{"compound": "hexagonal CSi3", "space_group": "P-6m2", "method": "rMS-RPBEl", "D(E) averaged from about 0.2 eV below to about 0.2 eV above E_F [states/eV per atom]": 0.130}
{"compound": "orthorhombic AuLiS", "space_group": "Cmme", "method": "DD-PBE0+SOC", "computed VBM–CBM gap [eV]": 2.1}
{"compound": "rhombohedral LiRhSe2", "space_group": "R-3m", "method": "PBEsol", "remark": "without LO-TO splitting", "highest phonon wavenumber at q = 0 (without LO–TO splitting) [1/cm]": 233}
{"compound": "rhombohedral GeS4SbSc", "space_group": "R3m", "method": "rVV10", "computed minimum direct band gap [eV]": 0.387}